Simulation summary

1. PtSi$_2$O$_6$ in P4$_2$/mnm: hybrid DFT (HSE06) calculated least direct gap 3.80 eV